First-principles data

Ta-Mn-Pt compound TaMn4Pt (#216)
functional: WC
volume: 12 Å³ per atom

Fr2PbCl4 (francium lead chloride) (#139)
functional: PET-MAD-S 1.6 (machine-learned potential)
volume: 40 Å³ per atom

NiAl4Si (nickel aluminum silicide) (#123)
functional: DFT-r2SCAN
volume: 16 Å³ per atom

CsYBiH (cesium yttrium bismuth hydride) (#156)
functional: PET-MAD-S 1.6 (machine-learned potential)
volume: 38 Å³ per atom